Within HSE06-D3(BJ)//r²SCAN+rVV10, the etch step (*O)2SiF2 + HF(g) → (*O)SiF3 + *OH (HF breaking the Si-O back bond; once the site has reacted with 1 HF) on amorphous SiO2 with 4.1 OH per nm² (at a site where one Si atom starts bonded to F at 1.57, F at 1.58, O at 1.59, O at 1.61 Å, 1.45 nm² cell) (remark: r2SCAN+rVV10 missed its lab check on barriers; one patch of a glass that a learned potential made; one site of one small amorphous model; the surface is metastable, as it has a lower form) is found to have an E(TS) − E(adsorbed state) of 1.43 eV, a TS energy relative to separated reactants of 0.83 eV and a reverse reaction barrier of 1.41 eV.
Within HSE06 on r²SCAN geometries, an In atom (bonded to 5 O at 2.07 to 2.20 Å) in low-density amorphous InGaZnO4 (5.53 g/cm³) (quenched sample no. 5, free of defects) (remark: such values missed their lab check, which had only other elements; a learned potential made the glass) is found to have a ¹¹⁵In NQCC (C_Q) of 173 MHz.
Bis(ethylcyclopentadienyl)ruthenium adsorbed on a full inhibitor layer of pivalic acid (bound by tBuCOOH → C5H9O2* + ½ H2; 3.8 per nm²), less one molecule per cell, on Ru (0001), bare (supercell area 1.57 nm², p_gas = 10 Pa) was studied in transition-state theory on r²SCAN+rVV10 (remark: not checked against measurements; the inhibitors move aside, over an unknown barrier; with estimated vibrations), where its log10(equilibrium coverage) of the molecularly adsorbed species at 250 °C, as a fraction of sites and with reactions neglected equals -8.9.
HCl on the chlorinated (-111) surface of monoclinic HfO2, carrying 2.3 terminal and 6.9 bridging Cl per nm² (molecular adsorption, coverage 0.76 nm⁻²) was studied in r²SCAN+rVV10, where its E_def,surf equals 0.02 eV, its adsorbate strain energy (distortion/interaction analysis) equals 0.01 eV, its interaction term of the adsorption energy, with adsorbate and surface in their deformed geometries equals -0.31 eV, its nonlocal dispersion component of E_ads equals -0.12 eV, its ΔE_ZPE on adsorption equals 0.04 eV and its highest normal-mode wavenumber of the adsorbate in the harmonic approximation equals 2701 cm-1.
A gold substitutional next to carbon at an interstitial site (Au_Si–C_i) in silicon (Si) (charge -2, spin 1/2, about Cs symmetry, nucleus: Si with 4 Si at 2.34 to 2.36 Å, 3.23 Å from the atom with the most spin, mean of 2 alike) was studied in HSE, where its atomic spin population (Voronoi partitioning) equals 0.027 electrons, its local s-channel spin population (PAW-sphere projection) equals 0.004 electrons, its Np↑ − Np↓ in the atom's PAW sphere equals 0.009 electrons and its d-projected spin magnetization within the atom's PAW sphere equals 0.001 electrons.
the surface step AlCl3* + NiCl2* → AlCl4* + NiCl* on the Al/Ni-terminated (110) face of NiAl was studied in harmonic transition-state theory on r²SCAN+rVV10//rev-vdW-DF2 (remark: the same calculation in rev-vdW-DF2 missed its lab check on barriers; only an estimate, as no saddle converged; further bonds break past the saddle), where its base-10 logarithm of the per-site forward rate constant in s⁻¹ at 200 °C and unit coverages equals 5.7, its base-10 logarithm of the per-site forward rate constant in s⁻¹ at 300 °C and unit coverages equals 7.1, its base-10 logarithm of the per-site forward rate constant in s⁻¹ at 400 °C and unit coverages equals 8.0 and its log10 of the reverse rate constant in s⁻¹ at 300 °C, per site at unit coverages equals 13.1.
Silicon-site magnesium next to hydrogen at an interstitial site (Mg_Si–H_i) in 4H-silicon carbide (P63mc, no. 186) (4H polytype, charge +1, spin 1, on the quasi-cubic site of Si, about Cs symmetry, nucleus: Si with 4 C at 1.87 to 1.89 Å, 1.87 Å from the atom with the most spin, mean of 2 alike) was studied in HSE (remark: the isotropic part lacks core polarization), where its smallest-magnitude principal value of the ²⁹Si hyperfine tensor equals 9.85 MHz, its middle principal silicon-29 HFC value by magnitude equals 12.1 MHz and its silicon-29 hyperfine interaction along the principal axis of strongest coupling equals 12.3 MHz.
Within optB88-vdW//rev-vdW-DF2, the reaction RhCp(CO)2* + O* → Rh(CO)2* + cyclo[CH(O)CHCHCHCH]* on Rh(111) (remark: the same calculation in rev-vdW-DF2 missed its lab check; only an estimate, as no saddle converged) is found to have an Ea relative to separately adsorbed reactants of 1.97 eV.
N2H4 adsorbed on Ir(111) already carrying 7.8 F adatoms per square nanometre (cell cross-section 1.03 nm^2) was studied in rev-vdW-DF2, where its total net Bader charge summed over the adsorbate atoms equals 0.58 e, its change in surface work function after adsorption equals -1.15 eV and its upper end of the adsorbate's harmonic vibrational spectrum equals 3329 cm-1.
the Σ81 (778)[1-10] symmetric tilt grain boundary in bcc Mo was studied in r²SCAN + Landauer transport (remark: this method missed its lab check; may not be converged), where its RA equals 0.715 fΩ m², its mean electron reflection probability equals 46.4 % and its conductance per area from the Landauer formula equals 0.6489 ×10¹⁵ S/m².